First-principles data

H$_{4}$MnO$_{2}$BrCl (No. 8), uniaxial strain ∥ [010]: +0.5%
functional: hybrid DFT (HSE06)
calculated band gap: 4.6 eV